Calculated properties

| compound | case | method | remark | transition level above valence band of 4H-SiC (+2/+1) [eV] | transition level above valence band of 4H-SiC (+1/0) [eV] | transition level above valence band of 4H-SiC (0/-2) [eV] |
|---|---|---|---|---|---|---|
| Si vacancy (V_Si) near the SiO2/4H-SiC(1-100) interface | 4H-SiC side of interface 2, 0.2 Å deep, C_3O_1 site | TASK | one site in one model; the defect moves or rebonds away from this site; the same calculation in HSE06 missed its lab check | 0.84 | 1.39 | 1.39 |